Simulation summary

## Ba4PdCuZn2 (P-6m2)
HSE06+D3(BJ) results
density of electronic states g(E) within roughly 0.2 eV on either side of the Fermi level: 0.867 states/eV per atom

## C6H3I2NTe3 (P-1)
PBEsol results
theoretical band gap: 0.0 eV

## La3RhS2 (I4/mmm)
PBEsol results
wavenumber of the lowest-lying optical phonon at the Brillouin zone centre (negative if imaginary): 64.13 1/cm

## TiVSn2S8 (P2/m), +2% biaxial strain in the (001) plane
rev-vdW-DF2 results
density of electronic states g(E) within roughly 0.4 eV on either side of the Fermi level: 0.399 states/eV per atom
spin polarization around the Fermi energy: 33.32 %
max. atomic spin moment ms: 0.675 μB
elastic strain energy: 3.825 meV atom⁻¹
avg. in-plane stress (+ = tension): 1.550 GPa